Computed values

crystal; case; theory; remark; result
trivalent carbon defect bonded to three silicon atoms near the interface of SiO2 on the polar faces of 4H-SiC; 0.8 Å into the 4H-SiC from interface 2, the C face, (000-1), of 4H-SiC against SiO2, total charge +1, reaction: C-F → bare C + F in a nearby bond; HSE06; "one path at one site in one model; a doubtful saddle; an unconfirmed saddle; not checked against measurements"; reverse reaction barrier 0.55 eV
Ge dangling bond back-bonded to two Ge and one O near the Al2O3/Ge(001) interface; 0.9 Å into the Ge from interface 1, the upper (001) face of Ge against Al2O3, total charge 0, reaction: Ge• + HF → Ge-F + H; RPBE; "one path at one site in one model; the released atom ends up bonded, not free; the products have a lower arrangement; a carrier stays in the bands, so the reacting atoms have another charge; not checked against measurements"; "reverse reaction barrier 1.01 eV; ΔE_rxn -0.05 eV"